r²SCAN+rVV10 predicts that a slab model of the tetragonal ZrO2 (100) surface (P42/nmc, free-standing, 8 cation layers) (3.6 x 3.6 x 5.2 Å reference cell for hkl, uncovered surfaces) (remark: not checked against measurements; the film left that phase as it relaxed, and what it became depends on the search) has an avg. cation Bader charge, cation layer no. 1 from surface, avg. of both faces of 2.62 e, an avg. cation Bader charge, cation layer no. 2 from surface, avg. of both faces of 2.64 e, an avg. cation Bader charge, cation layer no. 3 from surface, avg. of both faces of 2.66 e and an avg. cation Bader charge, cation layer no. 4 from surface, avg. of both faces of 2.67 e.
r²SCAN+rVV10 predicts that a polar o-phase (Pca21) Hf0.5Zr0.5O2 (100) film with 7 layers of metal ions and vacuum on both sides (polar c axis, layer-by-layer Hf/Zr ordering, no adsorbates) (remark: not checked against measurements) has an average net cation charge from Bader analysis in cation layer 1, counted from the face with positive bound charge of 2.59 e, an average net cation charge from Bader analysis in cation layer 2, counted from the face with positive bound charge of 2.66 e, an average net cation charge from Bader analysis in cation layer 3, counted from the face with positive bound charge of 2.67 e, an average net cation charge from Bader analysis in cation layer 4, counted from the face with positive bound charge of 2.67 e, an average net cation charge from Bader analysis in cation layer 5, counted from the face with positive bound charge of 2.67 e and an average net cation charge from Bader analysis in cation layer 6, counted from the face with positive bound charge of 2.66 e.
r²SCAN+rVV10 predicts that a polar o-phase (Pca21) HfO2 (011) film with 8 layers of metal ions and vacuum on both sides (polar axis along c, under +1.5% biaxial strain, clean surfaces) (remark: not checked against measurements; it may have no barrier to the lower form; only metastable) has an average net cation charge from Bader analysis in cation layer 1, counted from the face with positive bound charge of 2.57 e, an average net cation charge from Bader analysis in cation layer 2, counted from the face with positive bound charge of 2.66 e, an average net cation charge from Bader analysis in cation layer 3, counted from the face with positive bound charge of 2.65 e, an average net cation charge from Bader analysis in cation layer 4, counted from the face with positive bound charge of 2.65 e, an average net cation charge from Bader analysis in cation layer 5, counted from the face with positive bound charge of 2.65 e and an average net cation charge from Bader analysis in cation layer 6, counted from the face with positive bound charge of 2.66 e.
r²SCAN+rVV10 predicts that a freestanding anatase-phase (I41/amd) TiO2 nanosheet with (100) faces and 8 cation layers (double-sided adsorption, 10 H2O per side per (2×1) cell of 72 Å²) (remark: not checked against measurements) has an avg. cation Bader charge, cation layer no. 1 from surface, avg. of both faces of 2.36 e, an avg. cation Bader charge, cation layer no. 2 from surface, avg. of both faces of 2.35 e, an avg. cation Bader charge, cation layer no. 3 from surface, avg. of both faces of 2.36 e and an avg. cation Bader charge, cation layer no. 4 from surface, avg. of both faces of 2.36 e.